DFT results

[r2SCAN+U and HSE06] MnAgO2 in Cmcm: wavenumber ν̃ of the most intense IR line = 496 1/cm, maximum IR mode intensity = 1247 km/mol, total integrated IR intensity = 2312 km/mol, highest polar LO phonon frequency = 704 1/cm